Simulation summary

With r2SCAN+rVV10, we obtain for CaGaAlSe4 [Ama2] a net magnetic moment μ of 0.00 μB/atom.
With r²SCAN, we obtain for Ni4GeB [P21/m] a net magnetic moment μ of 0.00 μB/atom.
With optB86b-vdW, we obtain for AsTeSe2 [P1] a net magnetic moment μ of 0.00 μB/atom.
With HSE06, we obtain for Ca3GaAs3 [Pnma] a net magnetic moment μ of 0.00 μB/atom.
With r²SCAN, we obtain for PrPd2Cu3 [Imm2] (remark: 4f moments left out) a net magnetic moment μ of 0.00 μB/atom.
Calculations on AgZn2InTe4 [I-4] with r2SCAN+rVV10 yield a net magnetic moment μ of 0.00 μB/atom.
Calculations on Pd4Cu [I4/m] with r²SCAN yield a net magnetic moment μ of 0.25 μB/atom.
Calculations on Cs3SbI [C2/m] with r2SCAN+rVV10 yield a net magnetic moment μ of 0.00 μB/atom.
Calculations on Ca2Rh12Sb7 [P-6] with r²SCAN yield a net magnetic moment μ of 0.00 μB/atom.
Calculations on Ti3MoIr2 [P-3m1] with r²SCAN yield a net magnetic moment μ of 0.00 μB/atom.
With r2SCAN+rVV10, we obtain for Bi3Te2Se [P-3m1] a net magnetic moment μ of 0.00 μB/atom.
Calculations on stannite-type Cu2MgSnS4 with HSE06 yield a net magnetic moment μ of 0.00 μB/atom.
Calculations on SrPd2Pt3 [P6/mmm] with r²SCAN yield a net magnetic moment μ of 0.00 μB/atom.
With r²SCAN, we obtain for InTaO4 [Cmcm] a net magnetic moment μ of 0.00 μB/atom.
Calculations on Pb4TeCl6 [Imm2] with r2SCAN+rVV10 yield a net magnetic moment μ of 0.00 μB/atom.
With r²SCAN, we obtain for Ta4NiB [P4/nbm] a net magnetic moment μ of 0.00 μB/atom.
Calculations on RaSr7Al12O24Se2 [R3m] with r²SCAN yield a net magnetic moment μ of 0.00 μB/atom.
Calculations on MgVO3 [Cmcm] with r2SCAN+U (remark: the magnetic order is undecided) yield a net magnetic moment μ of 0.00 μB/atom.
With r2SCAN+rVV10, we obtain for GdICl2 [C2/m] a net magnetic moment μ of 0.00 μB/atom.
Calculations on ZnAl2S4 [Fd-3m] with r2SCAN+rVV10 yield a net magnetic moment μ of 0.00 μB/atom.
Calculations on CaAg6Sn2 [R-3m] with r2SCAN+rVV10 yield a net magnetic moment μ of 0.00 μB/atom.
With r2SCANh, we obtain for Cu8InGa7O16 [C2/m] a net magnetic moment μ of 0.00 μB/atom.
With PBEsol, we obtain for La23AgAl72 [P-6m2] a net magnetic moment μ of 0.00 μB/atom.
Calculations on Sc2Sn3 [P-1] with r²SCAN yield a net magnetic moment μ of 0.00 μB/atom.
With r²SCAN, we obtain for Fe7Ga3 [C2/m] a net magnetic moment μ of 1.77 μB/atom.
With PBEsol, we obtain for CeB2C2 [P4/mbm] (remark: the magnetic order is undecided) a net magnetic moment μ of 0.08 μB/atom.
Calculations on Cu2GaBO4 [I-4] with r²SCAN yield a net magnetic moment μ of 0.00 μB/atom.
Calculations on CsSCN [Pnma] with r2SCAN+rVV10 yield a net magnetic moment μ of 0.00 μB/atom.
With optB86b-vdW, we obtain for AlSiTe3 [P-31m] a net magnetic moment μ of 0.00 μB/atom.
With r2SCAN+rVV10, we obtain for La4AsTe7 [P-4m2] a net magnetic moment μ of 0.00 μB/atom.
With HSE06+D3, we obtain for CdSiSb2 [I-42d] a net magnetic moment μ of 0.00 μB/atom.
Calculations on Sr2RhCu [R3m] with r2SCAN+rVV10 yield a net magnetic moment μ of 0.00 μB/atom.